Ga₂NSb [P3m1], at 5 GPa by DFT-PBEsol -> frequency of the lowest Γ-point optical mode (negative values denote imaginary frequencies) 38.27 cm⁻¹
Li₄ZrS₄ [I-42m] by SevenNet-0 (machine-learned potential) -> frequency of the lowest Γ-point optical mode (negative values denote imaginary frequencies) 108.2 cm⁻¹
NbCu2 [Immm] by DFT-PBEsol -> frequency of the lowest Γ-point optical mode (negative values denote imaginary frequencies) 128.6 cm⁻¹
antiperovskite Ba₃SnO, [001] axis strained uniaxially by +1.5% by DFT-PBEsol -> frequency of the lowest Γ-point optical mode (negative values denote imaginary frequencies) 39.29 cm⁻¹
Ti₃Nb₃Ir₂ [Pmm2] by PET-OMat-S (machine-learned potential) -> frequency of the lowest Γ-point optical mode (negative values denote imaginary frequencies) 118.1 cm⁻¹
Mn₄HgS₄Te [Cm] by MACE-MPA-0 (machine-learned potential) -> frequency of the lowest Γ-point optical mode (negative values denote imaginary frequencies) 30.23 cm⁻¹
V₅CrFe₄ [P4/mmm] by PET-OMat-S (machine-learned potential) -> frequency of the lowest Γ-point optical mode (negative values denote imaginary frequencies) 70.13 cm⁻¹
PdCu₆Ge [P-6m2] by SevenNet-l3i5 (machine-learned potential) -> frequency of the lowest Γ-point optical mode (negative values denote imaginary frequencies) 80.74 cm⁻¹
C₅H₅FAtN [P2₁/m] by rVV10 -> frequency of the lowest Γ-point optical mode (negative values denote imaginary frequencies) 25.37 cm⁻¹
ZrNb3CrN5 [R3m] by MACE-MPA-0 (machine-learned potential) -> frequency of the lowest Γ-point optical mode (negative values denote imaginary frequencies) 78.49 cm⁻¹
Ti₂Co₄ZnAl [P4/mmm] by MACE-MPA-0 (machine-learned potential) -> frequency of the lowest Γ-point optical mode (negative values denote imaginary frequencies) 163.2 cm⁻¹
RaSrCaFeS₆ [F-43m] by DFT-PBEsol -> frequency of the lowest Γ-point optical mode (negative values denote imaginary frequencies) -68.18 cm⁻¹
Pd₃Zn₂In [P4/mmm] by PET-MAD-S 1.6 (machine-learned potential) -> frequency of the lowest Γ-point optical mode (negative values denote imaginary frequencies) 74.71 cm⁻¹
Nb₂WReS₈ [Pmm2] by rVV10 -> frequency of the lowest Γ-point optical mode (negative values denote imaginary frequencies) 25.31 cm⁻¹
IrAgCu₂ [P2/m] by DFT (LDA) -> frequency of the lowest Γ-point optical mode (negative values denote imaginary frequencies) 71.41 cm⁻¹
Ag12Ga3Sn [P4/mmm] by DFT-PBEsol -> frequency of the lowest Γ-point optical mode (negative values denote imaginary frequencies) 38.52 cm⁻¹
CH₂ClI [Pna2₁], at 2 GPa by PET-MAD-S 1.6+D3(BJ) (machine-learned potential) -> frequency of the lowest Γ-point optical mode (negative values denote imaginary frequencies) 16.56 cm⁻¹
BeHg₄Se₃S₂ [Imm2] by PET-OMat-S (machine-learned potential) -> frequency of the lowest Γ-point optical mode (negative values denote imaginary frequencies) 14.23 cm⁻¹
YCoMn [Pmma] by DFT-r2SCAN -> frequency of the lowest Γ-point optical mode (negative values denote imaginary frequencies) 95.86 cm⁻¹
AuS₂I [C222₁] by DFT (LDA) (remark: doubtful: it relaxed to a cell whose proportions differ from the given one's by over 8%) -> frequency of the lowest Γ-point optical mode (negative values denote imaginary frequencies) 18.22 cm⁻¹
LaAu₅ [F-43m] by vdW-DF-C09 -> frequency of the lowest Γ-point optical mode (negative values denote imaginary frequencies) 28.60 cm⁻¹
Pt₆Cu₂Zn [Fmmm] by PET-OMat-S (machine-learned potential) -> frequency of the lowest Γ-point optical mode (negative values denote imaginary frequencies) 87.55 cm⁻¹
MnZnB [Cmmm] by DFT-PBEsol -> frequency of the lowest Γ-point optical mode (negative values denote imaginary frequencies) 73.79 cm⁻¹
Zn₂HgS₂Te [I-4m2] by PET-OMat-S (machine-learned potential) -> frequency of the lowest Γ-point optical mode (negative values denote imaginary frequencies) 38.36 cm⁻¹
La₃Ag₃Si₂Ge [P-62m] by DFT-PBEsol -> frequency of the lowest Γ-point optical mode (negative values denote imaginary frequencies) 83.91 cm⁻¹
LiNi₂Al [P4/mmm] by DFT-HSE06 -> frequency of the lowest Γ-point optical mode (negative values denote imaginary frequencies) 174.7 cm⁻¹
MoWO₆ [P4mm] by DFT-r2SCAN (remark: doubtful: two programs disagree under PBEsol) -> frequency of the lowest Γ-point optical mode (negative values denote imaginary frequencies) -228.8 cm⁻¹
HfRuGe [P-6m2] by DFT-HSE06 -> frequency of the lowest Γ-point optical mode (negative values denote imaginary frequencies) 96.62 cm⁻¹
NaLiTa₂S₄ [P-3m1] by PET-OMAD-S (machine-learned potential) -> frequency of the lowest Γ-point optical mode (negative values denote imaginary frequencies) 43.11 cm⁻¹
FeCo₂Rh [C2/m] by DFT-PBEsol -> frequency of the lowest Γ-point optical mode (negative values denote imaginary frequencies) 123.5 cm⁻¹
LiBrF₆ [R-3m] by DFT-HSE06 -> frequency of the lowest Γ-point optical mode (negative values denote imaginary frequencies) -180.9 cm⁻¹
InGa₂Al₃P₆ [R3] by GFN1-xTB (tight binding) -> frequency of the lowest Γ-point optical mode (negative values denote imaginary frequencies) 71.86 cm⁻¹